Simulation summary

In–O bond-breaking step in the wet etching of In2O3 (modeled by the In(OH)2(H2O)-OIn(OH)2(H2O) cluster) by aqueous HO2⁻ with retention of the etchant's O–O bond, 3 additional explicit water molecules, 1 M etchant, pathway in which the metal first binds the incoming group
functional: r²SCAN-D4/SMD//B3LYP-D4
remark: this method missed its lab check; the change with temperature is unreliable; the metal has fewer neighbors than in many solids, so may react far more easily than its film; the metal may hold too few waters; ωB97M-V's barriers on metals are below measured ones; forms with a further bridge, which can be much lower, were left out
log10 of the per-bond transition state theory rate in s⁻¹ at 80 °C in 1 M etchant: 6.7

4-layer stack of H-MoTe2 in AbA BcB AbA BcB stacking, atomic planes listed from the bottom, A/B/C for anions and a/b/c for cations
functional: optB86b-vdW
remark: not checked against measurements
Δz between the facing atomic planes of layers 1 and 2 (bottom layer = 1): 3.445 Å
Δz between the facing atomic planes of layers 2 and 3 (bottom layer = 1): 3.451 Å
Δz between the facing atomic planes of layers 3 and 4 (bottom layer = 1): 3.449 Å

Ge(001)–Al2O3 interface, Al atom (bonded to 4 O at 1.69 to 1.84 Å; 1.6 Å into the amorphous Al2O3 from the interface) in a stack
functional: r²SCAN ΔSCF on HSE06 geometries
remark: atoms' shifts narrowly missed their lab check; one small model of the interface; the frozen core made Al's shifts 12% off in test molecules
EB − ⟨EB⟩ for Al 2p (average taken inside the amorphous Al2O3): -0.66 eV

initially bare InP(110), after adsorbing 6.1 HBr per nm², removal of one surface atom as PBr3(g), 1.47 nm² cell
functional: HSE06//r²SCAN+rVV10
remark: not checked against measurements; a rebuilt layer, which a real surface needn't reach; an upper bound
removal energy at the easiest site found, with any ligands taken from the surface: 4.01 eV

clean Al(111) surface, C atom (in C5MoO5; bonded to O and Mo; one of 5 alike) of the adsorbed product of the step Mo(CO)6 → Mo(CO)5* + CO*, surface coverage 0.91 nm⁻²
functional: RPBE ΔSCF on r²SCAN+rVV10 geometries
remark: its lab check passed, but had no case like this; the product may have lower forms
binding energy of the C 1s photoemission line (zero at the Fermi level, calibrated using one measured line): 286.07 eV

substitutional Mg on an Zn site with added H near the amorphous HfO2/amorphous InGaZn4O7 interface, z = 2.3 Å into amorphous InGaZn4O7, with z = 0 at interface 1
functional: HSE06
remark: one site in one model
integrated spin density in charge state +1: 0.00 μB

free-standing pristine monolayer 1T-HfS2, in a periodic sheet of 48 atoms
functional: HSE06-D3(BJ) on r²SCAN+rVV10 geometries
theoretical gap between the filled and empty levels at Γ: 2.14 eV

removal of one hydrogen atom from an isolated C2H5 molecule to leave C2H4, parent molecule: ethyl radical
functional: ωB97M-V//ωB97X-D3(BJ)
remark: not checked against measurements
bond dissociation energy at 0 K: 1.53 eV

SiH adlayer on the Si-terminated C54 TiSi2(111) surface, supercell area of 1.36 nm²
functional: rev-vdW-DF2
work function at a coverage of 0.7 per nm²: 4.62 eV
Bader net charge per adsorbed species (mean) at 0.7/nm²: -0.25 e

the gas-phase dissociative electron attachment e⁻ + AlMe2(nBu) → AlMe2⁻ + nBu
functional: B2GP-PLYP-D3(BJ)//ωB97X-D3(BJ)
remark: not checked against measurements
0 K thermochemical threshold energy: 2.47 eV

gaseous Rh(NMe2)2, name: bis(dimethylamido)rhodium
functional: PBE0-D3(BJ)//ωB97X-D3(BJ)
remark: not checked against measurements
vertical ionisation energy (VIE): 6.77 eV
EA (vertical): 0.86 eV

gas-phase reaction [BH2(OH)]2 → 2 BH2(OH)
functional: ωB97M-V//PBE0-D3(BJ)
remark: not checked against measurements
ΔH_298K of dissociation: 29.5 kJ mol⁻¹
ΔG (298 K, 1 bar): -25 kJ mol⁻¹
ΔG (500 K, 1 bar): -62 kJ mol⁻¹
ΔG (700 K, 1 bar): -99 kJ mol⁻¹